Hf2MoCN2 (P-3m1); SevenNet-0 (machine-learned potential); volume 11.4 A^3/atom
HfSnS2Se2, sheet, uniaxially strained in-plane by +1%, normal to a shortest lattice vector; DFT-PBE; total energy per atom referenced to zero strain 0.581 meV per atom; 2D uniaxial stress σ (positive in tension) 0.456 N/m
tetragonal HfOS (P-4m2, #115); PBE+D3(BJ); mass density 6.531 g/cm3; average nearest-neighbor distance 2.184 angstrom; a-axis lattice constant 3.653 angstrom; lattice parameter c 8.633 angstrom; Hf-site bond length averaged over the 4 nearest neighbours 2.184 angstrom
tetragonal Ag4BN2Cl (P4/mmm, #123); DFT-PBEsol; volume 15.5 A^3/atom
orthorhombic Mo2Ni6Ge3 (Pmmn, #59); DFT-PBE; formation energy -0.15 eV atom⁻¹
orthorhombic VCo2NiSi2 (Pmn21, #31), at a pressure of 4 GPa; DFT-PBEsol; density of states within about 0.4 eV of the Fermi energy 0.969 states/eV per atom
thiospinel NiCo2S4, ε_[001] = +3%, uniaxial; PET-OMat-S (machine-learned potential); volume 14.7 A^3/atom
orthorhombic TaWMo2Se8 (Pmm2, #25), ε_biax = +1% in the (010) plane; PBE+D3(BJ); total energy per atom referenced to zero strain 2.564 meV per atom; mean in-plane stress σ_∥ (positive = tensile) 2.106 GPa